{"formula": "CuMoO4-III", "sg": "P-1, triclinic", "case": "(010)-oriented surface, 14.5 Å slab", "xc": "v2-sregTM", "remark": "not the ground state", "largest local spin magnetic moment μ_spin [μ_B]": 0.659}
{"formula": "α-Sr2VO4", "xc": "HSE", "largest local spin magnetic moment μ_spin [μ_B]": 0.960}